Calculated properties

r2SCAN+rVV10 gives the reaction O-Zr(C5H5)(NMe2)2* + H2O → O-Zr(C5H5)(NMe2)(OH)* + HNMe2 (co-reactant's ligand exchange; following O-H* + ZrCp(NMe2)3 → O-Zr(C5H5)(NMe2)2* + HNMe2; the grafted Zr is bonded to two O and one OH of the surface) on hydroxylated monoclinic ZrO2(001) surface bearing 7.5 bridging OH per nm² (cell area 1.07 nm²) (remark: so low a frequency is only rough) a lower bound on the imaginary frequency of the transition state of 144 cm⁻¹.
r2SCAN+rVV10 gives the reaction O-VCl3* + H2O → O-VCl2(OH)* + HCl (co-reactant's ligand exchange; following O-H* + VCl4 → O-VCl3* + HCl; the grafted V is bonded to one O and one OH of the surface) on SiO2(101) surface (α-cristobalite) bearing 4.9 OH/nm² as single silanols (1.63 nm² supercell) a lower bound on the imaginary frequency of the transition state of 49 cm⁻¹.
r2SCAN+rVV10 gives the etch step *GaBr + HBr(g) → *GaBr-Br + H (on 1 As), where Br is shared with Ga (HBr splitting its H-Br bond; once the site has reacted with 1 HBr) on unpassivated GaAs(110) surface (cell area 1.35 nm²) (remark: the molecule first splits at other atoms; the saddle covers only a later part of the step; so low a frequency is only rough) a lower bound on the imaginary frequency of the transition state of 83 cm⁻¹.
r2SCAN+rVV10 gives the etch step (*Ge)2(*GeF)GeF + MeOH(g) → (*Ge)2(*GeF)Ge(OCH3) + HF(g) (MeOH replacing F) on (2×1)-reconstructed Ge(100) surface with each dimer atom capped by a single F (cell area 1.28 nm²) (remark: so low a frequency is only rough) a lower bound on the imaginary frequency of the transition state of 144 cm⁻¹.
r2SCAN+rVV10 gives the reaction O-H* + TiCl4 → O-TiCl3* + HCl (first ligand exchange) on 4H-polytype SiC(0001) carrying one OH on every surface Si atom (cell area 0.98 nm²) (remark: on the hexagonally stacked one of this polytype's two terraces; so low a frequency is only rough) a lower bound on the imaginary frequency of the transition state of 110 cm⁻¹.
r2SCAN+rVV10 gives the etch step F2(g) → F (on a further Ge and a further Si) + F (on the site's neighbour Si), with the surface's Ge-Si parted (the first reaction of F2 near the Ge-Si dimer bond of (*Ge)(*Si)(*SiF)GeF) on Si0.5Ge0.5(100)-(2×1), with one F on each dimer atom (at a site with one Ge that starts bonded to F at 1.75, Si at 2.40, Si at 2.47 and Ge at 2.44 Å, 1.22 nm² cell) (remark: one random arrangement of the alloy; the saddle may be that of another motion; so low a frequency is only rough) a lower bound on the imaginary frequency of the transition state of 81 cm⁻¹.